| formula | space group | system | method | result |
|---|---|---|---|---|
| Ba2N2F | C2/c | -1% biaxial strain in the (001) plane | r2SCAN meta-GGA | lowest optical phonon frequency at Γ (imaginary shown as negative) 68.43 cm-1 |
| KAuF6 | R-3 | on the lattice of RbAuF6 | r2SCAN+D3(BJ)-ATM | lowest optical phonon frequency at Γ (imaginary shown as negative) 71.31 cm-1; ε∞ (isotropic average) 2.398; orientationally averaged refractive index in the long-wavelength limit 1.549; ne − no 0.037 |
| CaAu₃SnGe | P-6m2, no. 187 | - | GGA-PBEsol | lowest optical phonon frequency at Γ (imaginary shown as negative) -31.48 cm-1 |
| LaNiO2 | P4/mmm | -0.8% biaxial strain in the (001) plane | GGA-PBEsol | lowest optical phonon frequency at Γ (imaginary shown as negative) 106.6 cm-1 |
| In₂S₃ | R-3c, no. 167 | biaxially strained by -1% in the (11-20) plane | r2SCAN meta-GGA | lowest optical phonon frequency at Γ (imaginary shown as negative) 65.62 cm-1 |
| H₅NBr₂ | Imm2, no. 44 | keeping the H₅NCl₂ lattice | vdW-DF3-opt1 | lowest optical phonon frequency at Γ (imaginary shown as negative) 69.57 cm-1 |
| MgCdO₂ | R3m, no. 160 | biaxially strained by +2.4% in the (0001) plane | GGA-PBEsol | lowest optical phonon frequency at Γ (imaginary shown as negative) 91.70 cm-1; isotropic average of the lattice thermal conductivity tensor at 300 K 20.07 W/m·K; in-plane (⊥ c) lattice thermal conductivity at 300 K 23.24 W/m·K; lattice thermal conductivity (κxx + κyy + κzz)/3 at 300 K with one isotope per element 21.35 W/m·K |
| SrCr₂C₂ | I4/mmm, no. 139 | biaxially strained by -1% in the (001) plane | GGA-PBEsol | lowest optical phonon frequency at Γ (imaginary shown as negative) 90.02 cm-1 |
| NaGeO₆I | P312, no. 149 | biaxially strained by -3% in the (0001) plane | r2SCAN meta-GGA | lowest optical phonon frequency at Γ (imaginary shown as negative) 166.4 cm-1 |
| LiCNS | R3m | - | rev-vdW-DF2 | lowest optical phonon frequency at Γ (imaginary shown as negative) 94.57 cm-1 |
| BeHg₃S₄ | I-42m, no. 121 | ε_biax = +1% in the (001) plane, all other strains zero | HISS | lowest optical phonon frequency at Γ (imaginary shown as negative) 38.18 cm-1 |
| BaS₃ | Aea2, no. 41 | - | PET-OMAD-S (machine-learned potential) | lowest optical phonon frequency at Γ (imaginary shown as negative) 60.58 cm-1 |